Computed values

crystal; system; functional; remark; ΔE_ads, reactive, from the gas phase (exothermic < 0) [eV]
thiophene adsorbed on bare Mo(110); coverage 0.89 per nm², reacted: its S on 2 Mo, 1 of its C on 3 Mo, 3 of its C on 1 Mo, 1 of its H on 1 Mo, rearranged, and in the adsorbate 1 S-C bond opened; rev-vdW-DF2; "the same calculation in r2SCAN+rVV10 missed its lab check; other products may be lower"; -4.09
Me2AlCl on bare Ti(0001); coverage 0.84 per nm², reacted: split into AlCH3 (on Ti), CH3 (on Ti) and Cl (on Ti), 1 Al-C and 1 Al-Cl bonds opened; rev-vdW-DF2; "the same calculation in r2SCAN+rVV10 missed its lab check; the program warned about an electronic state; counts from the monomer, though the vapour can be largely dimers; other products may be lower"; -4.21